Calculated properties

| formula | case | theory | remark | energetically favoured charge state with E_F at the top of the GaN valence band [e] | favored charge state under n-type-limit conditions, E_F = E_C of GaN [e] |
|---|---|---|---|---|---|
| N dangling bond (backed by two Si) near the interface of Si3N4 on GaN(1-100) | 3.4 Å into the amorphous Si3N4 from interface 2 | HSE06 | one site in one model; shallow levels aren't counted | 1 | -1 |